[DD-RSH-CAM] Ta3N5 [Cmcm], Er on Ta's site, on the 4c site with 6 N neighbours at a mean 2.08 Å (remark: this charge state isn't settled): dNN(Er–N) at q = -2 = 2.19 Å, Δr(Er) from the lattice site, q = -2 = 0.01 Å